Formula, System, Method, Remark, C_Q(¹¹⁵In) [MHz]
amorphous InGaZnO4 of low density (4.75 g/cm³), "In atom (bonded to 4 O and 1 H; to 4 O without the defect; 1.98 Å from the defect) at an O vacancy holding two H (charge +2; as one H on metal and a hydroxyl; the missing O was bonded to 2 In and 1 Ga; nearest metals Ga at 1.7 Å, In at 2.0 Å, In at 2.3 Å, In at 3.6 Å and Zn at 4.6 Å)", HSE06 on r2SCAN geometries, "such values missed their lab check, which had only other elements; a learned potential made the glass", 196